{"compound": "Mg6NiAg2", "space_group": "P-62m", "method": "r2SCAN", "modulus of rigidity [GPa]": 24.9, "E-modulus [GPa]": 65.5, "Poisson's ratio": 0.31, "density ρ [g/cc]": 4.18, "hydrostatic bulk modulus [GPa]": 58.1, "universal anisotropy index A^U": 0.58}
{"compound": "In2GaPuBr6", "space_group": "R3, No. 146", "method": "r²SCAN+rVV10", "nearest-neighbour bond length d(Pu–Br) [Å]": 2.87, "nearest-neighbour bond length d(Ga–Br) [Å]": 3.04, "nearest-neighbour bond length d(In–Br) [Å]": 3.27}
{"compound": "V6C2N", "space_group": "P-3m1, No. 164", "method": "r2SCAN", "electric field gradient Vzz at C [×10²¹ V/m²]": 0.22, "quadrupole asymmetry parameter for carbon": 0.24}
{"compound": "Y3BS6", "space_group": "Cmc2_1, No. 36", "method": "r2SCAN", "⟨q_Bader⟩(Y) [e]": 2.04, "⟨q_Bader⟩(B) [e]": 1.58, "⟨q_Bader⟩(S) [e]": -1.28}
{"compound": "β-Sm(BH4)3", "method": "r2SCAN", "remark": "4f levels left out", "formation energy relative to the convex hull [meV per atom]": 0.0, "density ρ [g/cc]": 1.83}
{"compound": "NiMn2N2", "space_group": "I4/mmm", "method": "r2SCAN", "formation energy from the elements [eV/atom]": -0.5}
{"compound": "Cu4OF5", "space_group": "P2/c", "method": "r²SCAN+U", "maximum local spin magnetic moment μ_spin within a sphere [μ_B]": 0.67}
{"compound": "Rb2NaInO3", "space_group": "Cmme", "method": "r2SCAN", "calculated direct gap Eg^dir [eV]": 2.35}
{"compound": "CsEu(BH4)3", "space_group": "P2_12_12, No. 18", "method": "r2SCAN", "nearest-neighbour bond length d(B–H) [Å]": 1.21, "nearest-neighbour bond length d(Eu–H) [Å]": 2.49, "nearest-neighbour bond length d(Cs–H) [Å]": 3.02}
{"compound": "CsLi2LaI6", "space_group": "R-3, No. 148", "method": "r²SCAN+rVV10 shifted to the HSE06 gap", "optical absorption edge at 1 μm⁻¹ (direct transitions only) [eV]": 4.69, "calculated blueshift of the absorption onset from the bandgap [eV]": 0.35, "optical absorption edge at 10 μm⁻¹ (direct transitions only) [eV]": 4.80, "α_direct at λ = 589 nm [per μm]": 0.00, "maximum theoretical PV efficiency for a 0.5-micrometer-thick absorber (direct absorption only) [%]": 0.0}
{"compound": "C18H17BrN2O2", "space_group": "P2_1, No. 4", "method": "r²SCAN+rVV10 shifted to the HSE06 gap", "optical absorption edge at 1 μm⁻¹ (direct transitions only) [eV]": 4.25, "calculated blueshift of the absorption onset from the bandgap [eV]": 0.18, "optical absorption edge at 10 μm⁻¹ (direct transitions only) [eV]": 4.25, "α_direct at λ = 589 nm [per μm]": 0.00, "maximum theoretical PV efficiency for a 0.5-micrometer-thick absorber (direct absorption only) [%]": 0.0}
{"compound": "Sc4Ga3Ge", "space_group": "Pmm2, No. 25", "method": "r2SCAN", "spontaneous magnetization [T]": 0.033, "spin polarization of the density of states at the Fermi level [%]": 1}